| Formula | Space group | Theory | Result | observed |
|---|---|---|---|---|
| Ba2Fe5O10 | P1 | r²SCAN+U | heat of formation -1.96 eV per atom | - |
| BaCaMgAs2 | Cmc21 | r²SCAN+rVV10 | volume per atom 27.9 Å^3/atom | - |
| Y2NiSi2 | Amm2 | r2SCAN | ρ_calc 4.93 g/cm^3; cohesive energy per atom 5.28 eV per atom; N(E_F) 0.69 per eV per atom | - |
| YBeC | P4/nmm | r2SCAN | ρ_calc 4.52 g/cm^3; cohesive energy per atom 5.51 eV per atom; N(E_F) 0.24 per eV per atom | - |
| SiAsH | P213 | r²SCAN+rVV10 | volume per atom 17.0 Å^3/atom | - |
| orthorhombic ScPtAl | Pnma | r2SCAN | G-modulus 37 GPa; elastic modulus 101 GPa | - |
| KZnMoF6 | P4/nmm | r2SCAN | ρ_calc 3.83 g/cm^3; decomposition energy (negative if stable) 50 meV per atom; cohesive energy per atom 4.15 eV per atom | - |
| orthorhombic Cs2PdSb2 | Cmcm | HSEsol | heat of formation -0.60 eV per atom | - |
| orthorhombic LaScS3 | Pnma | r²SCANh | theoretical band-gap energy 2.73 eV | - |
| tetragonal MgZnS2 | I-42d | G0W0 with spin-orbit coupling | theoretical band-gap energy 4.53 eV | - |
| monoclinic FeSbO4 | Cm | r2SCAN | ρ_calc 6.03 g/cm^3; decomposition energy (negative if stable) 11 meV per atom; cohesive energy per atom 4.69 eV per atom | FeSbO4 (rutile, P42/mnm): density = 6 g/cm³ (powder) |
| Pd2AuIn4Ga2 | C2/m | r2SCAN | volume per atom 20.5 Å^3/atom | - |
| PtSi4P2 | Cm | HSE06 | theoretical band-gap energy 1.30 eV | - |
| rhombohedral Sr2NiRhO6 | R-3 | r²SCAN+U | ρ_calc 5.98 g/cm^3; decomposition energy (negative if stable) -10 meV per atom | - |
| double perovskite Sr2CuWO6 | - | HSE06 | theoretical E_g^dir 3.52 eV | - |
| NiCoF6 | R-3 | r²SCAN+U | volume per atom 11.6 Å^3/atom | - |
| rhombohedral Li2Ba3C6S4 | R-3m | r²SCAN+rVV10 | ρ_calc 3.48 g/cm^3; decomposition energy (negative if stable) 89 meV per atom; cohesive energy per atom 5.76 eV per atom | - |
| MgHfF6 | Fm-3m | HSE06 | volume per atom 15.9 Å^3/atom | - |
| tetragonal Tl2WCl6 | P4/mnc | r²SCAN+U+rVV10 | volume per atom 26.2 Å^3/atom | - |
| LuHO | P4/nmm | HSE06 | theoretical E_g^dir 3.25 eV | - |
| tetragonal Cs2CrH5 | P4/mmm | r2SCAN | H Bader charge -0.58 e | - |
| tetragonal GdIr4B4 | P42/n | r2SCAN | magnetic moment per atom 0.00 μ_B/atom | - |
| monoclinic Na2FeO2(OH) | Cc | r2SCAN | magnetic moment per atom 0.00 μ_B/atom | - |
| monoclinic KScTi2O6 | Pc | r²SCAN+U | heat of formation -3.22 eV per atom | - |